α-cristobalite SiO2(101) with 4.9 single silanols per nm², band of the symmetric C-H stretch of CH3 bonded to Si (3 modes per cell) at the reacting site before the step O-SiMe3* + WF6 → O-WF5* + SiMe3F (earlier: SiMe3(NMe2) binds at O-H and loses NMe2 as HNMe2), 1.6 nm² cell by r²SCAN+rVV10 (remark: such values missed their lab check in r2SCAN+rVV10) => harmonic wavenumber (intensity-weighted mean) 3008 cm-1, anharmonic wavenumber (Morse estimate) 2882 cm-1, harmonic wavenumber with D in place of H 2162 cm-1